DFT results

r²SCAN run on low-density amorphous InGaZnO₄ (4.75 g/cm³), 11 O atoms (those within 4 Å of the defect) at an O vacancy (charge +2; the missing O was bonded to 2 In and 2 Zn; nearest metals Zn at 1.9 Å, Zn at 2.3 Å, In at 2.3 Å, In at 3.0 Å and Zn at 3.3 Å) (remark: not checked against measurements; a learned potential made the glass; the structure isn't a minimum in HSE06; includes a lasting rearrangement of the glass; without the cell's charged background, about 0.2 eV higher per unit of positive charge) finished: initial-state ⟨EB(defect) − EB(no defect)⟩ for the O 1s level of the same atoms = 0.01 eV